Simulation summary

With r2SCAN+rVV10, we obtain for ZrSb in P63/mmc, No. 194 an interband ε2 averaged over 800–2500 nm of 34. Calculations on Zr3NiRhAuZn3 in P-6, No. 174 with r²SCAN yield an interband ε2 averaged over 800–2500 nm of 35. With r²SCAN, we obtain for Hf2NiPt5 in Pbam an interband ε2 averaged over 800–2500 nm of 11. Calculations on Mg5NiAu6 in Immm with r²SCAN yield an interband ε2 averaged over 800–2500 nm of 42.